r²SCAN+rVV10 run on Au1 La1 (Pm-3m, #221) finished: density of states within about 0.2 eV of the Fermi energy = 0.794 states/eV per atom, mean Fermi velocity ⟨v_F⟩ = 6.116 10⁵ m/s
DFT-r2SCAN run on As2 Fe2 K1 (I4/mmm, #139), +1% [100] uniaxial strain finished: density of states within about 0.2 eV of the Fermi energy = 0.622 states/eV per atom, degree of spin polarisation around E_F = -32.49 %, largest atomic spin magnetic moment = 1.355 μB
LAK run on Ge1 In1 Se4 Y1 (I-4m2, #119) (remark: doubtful) finished: density of states within about 0.2 eV of the Fermi energy = 0.137 states/eV per atom
AM05 run on Co3 Fe1 Mn1 Pd3 (P4mm, #99) finished: density of states within about 0.2 eV of the Fermi energy = 1.012 states/eV per atom, degree of spin polarisation around E_F = -34.02 %, largest atomic spin magnetic moment = 3.144 μB
DFT-r2SCAN run on TiNbCSi (R3m), at 6 GPa finished: density of states within about 0.2 eV of the Fermi energy = 0.544 states/eV per atom, mean Fermi velocity ⟨v_F⟩ = 4.567 10⁵ m/s
DFT-r2SCAN run on Mo1 Ru1 (P4/mmm, #123) finished: density of states within about 0.2 eV of the Fermi energy = 1.006 states/eV per atom, mean Fermi velocity ⟨v_F⟩ = 6.261 10⁵ m/s
DFT-PBE run on Fe5 Sc1 (P6/mmm, #191), at 4 GPa finished: density of states within about 0.2 eV of the Fermi energy = 0.901 states/eV per atom, degree of spin polarisation around E_F = 10.38 %, largest atomic spin magnetic moment = 1.946 μB
DFT-PBEsol run on TiTaSiGe (Pmmm), -3% biaxial strain in the (001) plane (remark: doubtful: the average over energy may be far from the value at the Fermi level itself, and can even change the other way) finished: density of states within about 0.2 eV of the Fermi energy = 0.526 states/eV per atom
LAK run on Ag1 Cu1 Pd1 Sb1 (P3m1, #156) finished: density of states within about 0.2 eV of the Fermi energy = 0.380 states/eV per atom
DFT (LDA) run on Mn1 Ni6 Pt1 (P4/mmm, #123), at 5 GPa finished: density of states within about 0.2 eV of the Fermi energy = 1.604 states/eV per atom, degree of spin polarisation around E_F = -34.96 %, largest atomic spin magnetic moment = 2.938 μB
DFT-PBEsol run on ordered Zn0.5Cd0.5Te (P4/mmm, #123) finished: density of states within about 0.2 eV of the Fermi energy = 0.486 states/eV per atom, mean Fermi velocity ⟨v_F⟩ = 5.478 10⁵ m/s
DFT-r2SCAN run on Mo3 N4 Nb1 (P2/m, #10), -0.5% [001] uniaxial strain finished: density of states within about 0.2 eV of the Fermi energy = 0.465 states/eV per atom, ΔE vs. the undeformed cell = 0.558 meV/atom, uniaxial normal stress (compression negative) = -3.496 GPa
revPBE run on Ta (Im-3m, #229), at 1.5 GPa finished: density of states within about 0.2 eV of the Fermi energy = 1.356 states/eV per atom, mean Fermi velocity ⟨v_F⟩ = 5.811 10⁵ m/s
r²SCAN+rVV10 run on VWN2 (Imm2), +2.4% uniaxial strain along [001] finished: density of states within about 0.2 eV of the Fermi energy = 0.532 states/eV per atom, mean Fermi velocity ⟨v_F⟩ = 3.768 10⁵ m/s
DFT (LDA) run on La1 Ni2 Sn2 (I4/mmm, #139) finished: density of states within about 0.2 eV of the Fermi energy = 0.781 states/eV per atom
DFT-PBEsol run on C1 Hf1 Si1 Ti1 (Pmn21, #31), -1.2% equibiaxial strain in (001) finished: density of states within about 0.2 eV of the Fermi energy = 0.329 states/eV per atom, ΔE vs. the undeformed cell = 5.038 meV/atom, mean biaxial stress (tension positive) = -5.061 GPa